Calculated properties

[DFT-PBEsol] Hf2MnIr2NiAl2 in P-4m2 (remark: without LO-TO splitting): highest Γ-point phonon frequency = 321 cm-1
[DFT-r2SCAN] intermetallic Ag5Sn3 in C2/m: D_calc = 9.020 g/cm^3, mean distance to the closest neighbouring atom = 2.910 angstrom, a = 13.32 angstrom, b = 3.098 angstrom, c = 9.740 angstrom, lattice angle β of the conventional cell = 124.9 deg
[BEEF-vdW] FeGe2 in I4/mcm, +3% uniaxial strain along [100]: net magnetic moment μ = 0.4 μB per atom
[DFT-r2SCAN] WRu3CoSi5 (tungsten ruthenium cobalt silicide) in P4mm, -2.4% (001) biaxial strain: ε⊥ (normal to the (001) plane) = 2.079 %
[DFT-PBEsol] LaMoSbO6 in P312: D_calc = 5.832 g/cm^3, mean distance to the closest neighbouring atom = 2.026 angstrom, a = 5.459 angstrom, c = 4.993 angstrom, average of the 6 shortest interatomic distances from the Mo site = 1.948 angstrom
[DFT-r2SCAN] W2CoNi2Si4 (tungsten cobalt nickel silicide) in P3m1: E_f = 0.0 eV/atom
[SevenNet-0 (machine-learned potential)] MgSc2SiS6 in R-3: E_f = -1.3 eV/atom
[DFT-r2SCAN] CuGePSe in R3m, -0.75% (10-10) biaxial strain: density of states N(E) averaged over approximately EF ± 0.2 eV = 0.131 states/eV per atom, energy difference ΔE with respect to the unstrained lattice = 1.027 meV atom⁻¹, ⟨σ∥⟩ (tension positive) = -0.967 GPa
[MN12-SX] ordered Mg0.5Cd0.25Zn0.25Te in Pm: theoretical energy gap = 2.1 eV
[r2SCAN-L] CaCrCoC2 (calcium chromium cobalt carbide) in I-4m2, spin-parallel state (remark: doubtful): largest single-site spin moment (m_max) = 1.034 μB
[SevenNet-0 (machine-learned potential)] intermetallic ZrFeCo4 in F-43m: longitudinal acoustic velocity (polycrystalline average) = 5.617 km/s, polycrystalline transverse sound velocity = 2.408 km/s, Debye temperature (elastic) = 346.7 K
[TPSS] Ge2SeTe in R3m, R3m order with 40% unlike pairs: theoretical energy gap = 0.2 eV